Computed values

Within GGA-PBEsol, Ag replacing Cu (Ag_Cu) in UCuAs2 in #129 (1 in 8) is found to have an energy of substitution of 0.54 eV.
P replacing Te (P_Te) in Cs2PbTe2 in #15 (1 in 12) was studied in AM05 (remark: doubtful: it includes the strain energy of another functional's geometry), where its energy of substitution equals 2.13 eV.
Mg replacing Ta (Mg_Ta) in 2H-TaS2 (1 in 8) was studied in HSE06+D3(BJ), where its energy of substitution equals 2.31 eV.
Within GGA-PBEsol, Zr replacing Ti (Zr_Ti) in Ti2TaMn in #123 (1 in 16) is found to have an energy of substitution of 0.57 eV.
Ca replacing Ba (Ca_Ba) in BaAg2Sn2 in #139 (1 in 5) was studied in r2SCAN+SOC (remark: doubtful: it includes the strain energy of another functional's geometry), where its energy of substitution equals 0.79 eV.
Zn replacing Al (Zn_Al) (8-fold site) in RuRh2Al3 in #123 (1 in 12) was studied in r2SCAN+rVV10+SOC, where its energy of substitution equals 1.34 eV.
Within BLYP, Zr replacing Ti (Zr_Ti) in Ti2In5 in #127 (1 in 8) (remark: doubtful: it includes the strain energy of another functional's geometry) is found to have an energy of substitution of -0.44 eV.
Within r²SCAN, C replacing Ge (C_Ge) (next to 4 Si) in SnSiGe2 in #115 (1 in 16) is found to have an energy of substitution of 2.16 eV.
Within r²SCAN, Zn replacing In (Zn_In) in La6In2NO in #225 (1 in 8) (remark: doubtful) is found to have an energy of substitution of 1.41 eV.
Within r²SCAN, Mg replacing Na (Mg_Na) (site 2 of 2) in Na2CaSnBr6 in #146 (1 in 6) is found to have an energy of substitution of 1.44 eV.
Within r2SCAN+SOC, Ge replacing C (Ge_C) (site 4 of 6) in Zr2Ta2AlC3 in #156 (1 in 24) is found to have an energy of substitution of 4.13 eV.
Ag substituting for Hg in MgHg3Te4 in P-43m (1 in 12) was studied in SG4, where its energy of substitution equals 0.57 eV.